First-principles data

Compound  Symmetry  System  Functional  Remark  Result  experiment
(001) MoGeSi surface  Cmcm  4.6 Å thick layer  PBE  -  mean distance to the nearest neighbour 2.553 Å; distance between the film's outermost nuclei 2.713 Å; shortest distance between two atoms 2.505 Å  -
(10$\bar{1}$0) w-InN surface  -  9.2 Å thick layer  LDA  doubtful: it includes the strain energy of another functional's geometry  surface energy 1.47 J/m²  -
ordered CdS$_{0.5}$Se$_{0.5}$  P4/nmm  Cl-for-S substitution, 1 out of 8  r2SCAN+rVV10  -  substitution energy -0.71 eV  -
Mg6SeSTe4  C2/m  -  PBE  -  hole mass (harmonic mean over directions) 0.474 m_e  -
ordered Si$_{0.75}$Ge$_{0.25}$O$_2$  P3  -  PBE  -  density 2.373 g/cm³; mean distance to the nearest neighbour 1.632 Å; lattice constant a 5.118 Å; lattice constant c 8.790 Å; mean distance from Si to its 4 nearest neighbours 1.625 Å; mean distance from Ge to its 4 nearest neighbours 1.748 Å  -
Ni$_3$Co$_8$Ir$_3$  P3m1  -  PET-OMat-S (machine-learned potential)  -  elastic constant C44 84.03 GPa  -
ZrHf$_2$S$_6$  C2/m  -  GLLB-SC  -  computed smallest direct gap 1.929 eV  -
(100) FeCl$_2$ surface  P4$_2$/mnm  11.9 Å thick layer  PBE  not the ground state  computed band gap 0.00 eV  -
SnAlCu$_6$  Pmm2  -  LDA  -  volume 12.4 Å³ per atom  -
MoTiS$_4$  P$\bar{6}$m2  As-for-S substitution (next to 3 Mo), 1 out of 16  PBE+D3(BJ)  -  density of states within about 0.4 eV of the Fermi level 0.402 states/eV per atom  -
TiGeSi  F222  -  r2SCAN  -  lattice constant a 4.901 Å; lattice constant b 8.429 Å; lattice constant c 8.647 Å  -
Hf4AuCu  C2/m  (100) surface, 22.9 Å film  PBE  -  work function 3.93 eV  -
(110) Cu surface  Fm$\bar{3}$m  7.6 Å thick layer  EAM (force field)  -  surface energy 1.47 J/m²  Cu (Fm-3m): mean surface energy = 1.72 J/m² (polycrystal)
In2GaTe2Se  P3m1  neutral Se vacancy, 24-atom cell, from the pure elements  LDA  doubtful: it includes the strain energy of another functional's geometry  defect formation energy 1.60 eV  -
ordered TiS$_{0.5}$Se$_{1.5}$  P3m1  Sc-for-Ti substitution (next to 6 Se), 1 out of 8  MACE-MPA-0 (machine-learned potential)  doubtful: it includes the strain energy of another functional's geometry  substitution energy -0.35 eV  -
(110) ordered Cd$_{0.5}$Zn$_{0.5}$Te surface  I$\bar{4}$2d  11.1 Å thick layer  PW91  -  ionization potential 5.23 eV  -